one Br atom on free-standing monolayer h-BN with a single B vacancy by transition-state theory on RPBE-D3(0) on r²SCAN+rVV10 geometries (remark: not checked against measurements; the atom probably desorbs more easily than it passes; rough, by a factor of ten or more; no tunnelling) => log_10[k(25 °C)/s⁻¹] for crossing the sheet-penetration barrier from the site where it lands -27.8, log_10[k(400 °C)/s⁻¹] for crossing the sheet-penetration barrier from the site where it lands -5.7